DFT results

We ran r2SCAN+rVV10 on Fm-3m YSe(100) on P213 PdGa(110) and found that its work of separation is 1.88 J/m², its shortest distance across is 2.62 Å and its contact potential is -1.85 eV.
We ran r2SCAN+rVV10 on ZnSnAs2(100) (I-42d)/Ga2O3(100) (C2/m), fit 2 and found that its work of separation is 0.575 J/m², its shortest distance across is 2.10 Å and its interface dipole is -0.364 eV.